Task: estimate the GGA-PBEsol result for CoZnO2 (space group Cm) (-1% biaxial strain in the (001) plane) (remark: doubtful).
Answer: density of states within about 0.4 eV of the Fermi level 0.444 states/eV per atom and spin polarisation near the Fermi level -88.56 %

Q: What does r²SCAN give for L10 MnGa (space group P4/mmm) (remark: doubtful: it includes the strain energy of another functional's geometry)?
A: The formation energy is -0.21 eV/atom.